First-principles data

According to r2SCAN+D3(BJ), Y4InSe2S (I4/mmm) has a density of states within about 0.4 eV of the Fermi energy of 0.270 states/eV per atom and a ΔE_mix vs. I4/mmm Y4InSe3 and I4/mmm Y4InS3 of 2.939 meV per atom.

According to r2SCAN+SOC, an As dopant on an In site (As_In) in L12 Pt3In (Pm-3m) (1 in 8) has a density of states within about 0.4 eV of the Fermi energy of 0.582 states/eV per atom.

At the MGGAC level, PdAl2 (Fm-3m) shows a density of states within about 0.4 eV of the Fermi energy of 0.370 states/eV per atom.

According to MS0, monoclinic titanium chromium phosphide TiCrP8 (C2) has a density of states within about 0.4 eV of the Fermi energy of 0.286 states/eV per atom, a spin polarization near EF of -57.83 % and a largest local magnetic moment (spin contribution) of 1.659 μB.

According to GGA-PBEsol, a neutral Sr-site vacancy (V_Sr) in tetragonal Ba-Sr compound Ba5Sr4 (I4/mmm) (27-atom cell) has a density of states within about 0.4 eV of the Fermi energy of 1.439 states/eV per atom.

According to r²SCAN, a neutral Sn-site vacancy (V_Sn) (site 1 of 3) in tetragonal La-Ni-Ir-Sn compound La2Ni3IrSn4 (P-4m2) (30-atom cell) has a density of states within about 0.4 eV of the Fermi energy of 0.699 states/eV per atom.

At the r²SCAN level, an Ag dopant on a Cu site (Ag_Cu) in NiAs-type SnCu (P63/mmc) (1 in 16) (remark: doubtful) shows a density of states within about 0.4 eV of the Fermi energy of 0.289 states/eV per atom.

According to HSE12s, tetragonal silver zinc phosphide Ag5ZnP (P4/mmm) has a density of states within about 0.4 eV of the Fermi energy of 0.233 states/eV per atom.

According to r²SCAN, Zr5Ni2 (C2/c) has a density of states within about 0.4 eV of the Fermi energy of 1.072 states/eV per atom.

At the HSE03 level, a neutral native Al interstitial (Al_i) in tetragonal Zr-In-Al compound ZrIn2Al (I4/mmm) (36-atom cell) shows a density of states within about 0.4 eV of the Fermi energy of 0.237 states/eV per atom.

At the r²SCAN level, a Ni dopant on a Nb site (Ni_Nb) in D022 NbAl3 (1 in 9) shows a density of states within about 0.4 eV of the Fermi energy of 0.178 states/eV per atom.

At the rVV10 level, tetragonal Sc-Nb-Al compound ScNb2Al (P4/mmm) shows a density of states within about 0.4 eV of the Fermi energy of 0.888 states/eV per atom.